DFT results

| Crystal | Symmetry | Case | Theory | Remark | Gallium-69 contact hyperfine constant [MHz] | ⁶⁹Ga anisotropic hyperfine parameter b (A∥ = a + 2b) [MHz] |
|---|---|---|---|---|---|---|
| wurtzite GaN | P63mc | Fe on Ga's site next to S on N's site, charge 0, spin 2, about Cs symmetry, nucleus: Ga with 4 N at 1.91 to 1.97 Å, 3.23 Å from the atom with the most spin, mean of 2 alike | DD-PBE0 on HSE06 geometries | the isotropic part lacks core polarization | 12.1 | 0.85 |